HISS run on ZnNi6Ta (P4/mmm) finished: electronic density of states near the Fermi level (within about 0.4 eV) = 0.441 states/eV per atom
HSE run on Al4CoIr5, film with its surfaces parallel to the (110) planes, thickness of about 8 Å, with substitution of the outermost Co by Rh (remark: doubtful: the cells may be in different spin or electronic states, so their differences needn't come from the stated change) finished: spin polarisation near the Fermi level = 16.76 %
GGA-PBEsol run on LaScGa2 (P4/mmm), Li substituting for Ga, 5% Li finished: electronic density of states near the Fermi level (within about 0.4 eV) = 0.647 states/eV per atom
AM05 run on In2S3 (Fddd), neutral In vacancy (site 2 of 2), 40-atom cell, S-rich (remark: doubtful: it includes the strain energy of another functional's geometry) finished: formation energy = 3.14 eV
BLYP+D3 run on Zn2HgSe2Te (11-20) (P3m1), d_slab = 4.2 Å finished: theoretical band-gap energy = 2.15 eV
r²SCAN run on TiMn2Al (P4/mmm), Cu substituting for Mn, 1 in 16 (remark: doubtful) finished: electronic density of states near the Fermi level (within about 0.4 eV) = 0.603 states/eV per atom, spin polarisation near the Fermi level = -24.58 %, total spin magnetic moment of the cell = 25.28 Bohr magnetons, largest on-site spin moment = 2.805 Bohr magnetons
optB88-vdW run on MoTaN (P4/nmm), Mn_Ta center, substitution level 1/8 (remark: doubtful: it includes the strain energy of another functional's geometry) finished: ΔE_sub = 2.01 eV
PET-OMat-S (machine-learned potential) run on Sn2SrTe3 (P-3m1) finished: min. optical phonon freq. at Γ (imag. as negative) = 33.46 cm^-1
M06-SX run on ZrHg3Se2Cl6 (P2_1/c), Ga_Hg center (site 1 of 2), doped with 8.33% gallium finished: theoretical widest DOS gap near the Fermi level EF = 2.369 eV, theoretical HOMO-LUMO gap = 0.939 eV, total spin magnetic moment of the cell = 1 Bohr magnetons, largest on-site spin moment = 0.280 Bohr magnetons
r2SCAN+D3(BJ) run on delafossite InAgO2 (R-3m), Se_Ag center, substitution level 1/16 finished: ΔE_sub = 0.81 eV
PET-OMat-S (machine-learned potential) run on Al2Fe8Si (C2/m) finished: incompressibility = 142 GPa
DD-RSH-CAM run on β-NiC2O4 (remark: not the ground state; doubtful: the step to a band edge, which was taken from another method's bands, may not hold here) finished: theoretical widest DOS gap near the Fermi level EF = 6.460 eV, theoretical HOMO-LUMO gap = 6.460 eV
GGA-PBEsol run on Ni2BaGe (R-3m) finished: incompressibility = 74 GPa
r²SCAN run on PdCo2Ge2 (P4/mbm), (100) surface, 6.8 Å film finished: ⟨dNN⟩ = 2.457 Å, geometric slab thickness excluding atomic radii = 5.575 Å, minimum atomic pair distance r_min = 2.396 Å
r²SCAN run on EuBrI (Pnma), S_Br center, substitution level 1/8 finished: ΔE_sub = 0.84 eV
GGA-PBEsol run on Al3Fe4Si (P4/mmm), Pb_Al center (14-fold site), substitution level 1/12 finished: ΔE_sub = 3.31 eV
r²SCAN run on Zr7Te (Fm-3m), H_i (q = 0) center, cell size N_atoms = 32 finished: electronic density of states near the Fermi level (within about 0.4 eV) = 1.086 states/eV per atom
r2SCAN+D3(BJ)-ATM run on Sn7Ge9 (P3m1), V_Sn (q = 0) center (site 2 of 7), cell size N_atoms = 48 finished: theoretical HOMO-LUMO gap = 0.000 eV
rSCAN run on RuAsTe (001) (P2_1/c), d_slab = 14.7 Å finished: work function = 4.69 eV
r²SCAN run on ZnSnS2, In_Zn center in a sheet, substitution level 1/8 finished: total spin magnetic moment of the cell = 1 Bohr magnetons, largest on-site spin moment = 0.136 Bohr magnetons
HISS run on Si7C (100) (I-42m), d_slab = 5.2 Å finished: theoretical band-gap energy = 0.54 eV
r2SCAN+D3(BJ) run on Hf3Zr2S2Se8 (Cm), sheet, 2 layers (remark: doubtful) finished: CBM effective mass = 0.40 mₑ
BEEF-vdW run on MnReTa2 (Pmma) finished: electronic density of states near the Fermi level (within about 0.4 eV) = 0.363 states/eV per atom
vdW-DF-cx run on CdBeSe2 (110) (I-42d), d_slab = 8.0 Å (remark: doubtful: it includes the strain energy of another functional's geometry) finished: surface energy per unit area = 0.55 J/m²